formula & space group & system & functional & remark & result \\
\hline
NbWMo2S8 & P-6m2 & - & PBE+D3(BJ) & - & elastic constant C33 65.90 GPa; elastic constant C44 17.02 GPa; highest zone-centre vibration of the computed cell 454.9 cm⁻¹ \\
SrZn$_2$P$_2$ & P$\bar{3}$m1 & $\mathrm{Cu_{Zn}}$ center, 1 of 12 replaced & AM05 & - & substitution energy 0.7 eV \\
molysite (FeCl3) & R-3 & - & r²SCAN+rVV10 & not the ground state & magnetic moment 1.2 μB/atom \\
Zn$_3$SeTe$_2$ & Imm2 & - & MACE-MPA-0 (machine-learned potential) & - & formation energy -0.6 eV/atom \\
AgAu & P4/mmm & - & PBEsol & - & longitudinal speed of sound in a polycrystal 3.585 km/s; transverse speed of sound in a polycrystal 1.522 km/s; elastic Debye temperature 200.1 K \\
PdCo$_5$NiAgIn$_4$ & Pmm2 & - & SevenNet-0 (machine-learned potential) & - & highest zone-centre vibration of the computed cell 246.5 cm⁻¹ \\
In$_3$AsSb$_2$ & P$\bar{3}$m1 & - & PBEsol & - & density of states within about 0.4 eV of the Fermi level 0.485 states/eV per atom \\
Na2LiN3O6 & Cm & neutral O vacancy (site 1 of 2), 24-atom cell, from the pure elements & PBEsol & - & formation energy 2.9 eV \\